Calculated properties

MgAl2S4 (space group P-42m) | r2SCAN meta-GGA | low-frequency dielectric constant: 6.9
Ra2LaSbO6 (space group R-3) | SOGGA | low-frequency dielectric constant: 25.1
Lu3ScN2O3 (space group Cm) | r2SCAN meta-GGA | low-frequency dielectric constant: 18.7
CuAl3P2Se2 (space group P-4m2), -1% biaxial strain in the (001) plane | r2SCAN meta-GGA (remark: doubtful) | low-frequency dielectric constant: 9.1
Sr2AlTaO6 (space group R-3), on the lattice of Ca2AlTaO6 | r2SCAN meta-GGA | low-frequency dielectric constant: 18.1 [experimental value: unstrained Sr(Al0.5Ta0.5)O3 (alloy, cubic, ordered, Fm-3m): static permittivity 11.78]
CdSiF6 (space group Fm-3m) | r2SCAN+D4 | low-frequency dielectric constant: 4.4
chalcopyrite MgGeP2, +2.4% [001] uniaxial strain, lateral dimensions fixed | r2SCAN+D3(BJ) | low-frequency dielectric constant: 10.7
chalcopyrite AgAlS2, 1.5 GPa | r2SCAN+D3(BJ) | low-frequency dielectric constant: 7.4